Calculated properties

Crystal, Symmetry, System, Theory, D(E) averaged from about 0.4 eV below to about 0.4 eV above E_F [states/eV per atom]
W2MoGe2Si4, #8, "neutral antisite silicon on the tungsten sublattice (next to 10 Si), periodic cell with 27 atoms", PBE, 0.310
LiMg7, P-6m2, "Zn substituting for Mg (site 3 of 3), under +0.5% of biaxial strain in the (0001) plane, 1 in 21", LDA, 0.384
ordered Zr0.5Ti0.5N, #166, -, r²SCAN, 0.401
ordered Ta0.25Nb0.75N, #8, -, r²SCAN, 0.110
ordered Sn0.25Ge0.625Si0.125, #160, -, r²SCAN, 0.058
FeB-type TiSi, Pnma, "neutral Ti vacancy, 32-atom cell", PBEsol, 0.485
Mg2Al5, I4/mmm, "Hg substituting for Mg, 1 in 10", PBE, 0.363
HfPd2, I4/mmm, under +2.4% of biaxial strain in the (001) plane, PBE, 0.552
Hf4WC5, Immm, -, PBE, 0.249
FeNiAs4, #166, "phosphorus at the arsenic position (4-fold site), 1 out of 16", PBE, 0.571
hcp magnesium metal, -, -, PBEsol, 0.370
Nb2Si3C5, #44, "boron at the carbon position (site 3 of 3), B doping level: 10%", r²SCAN, 0.406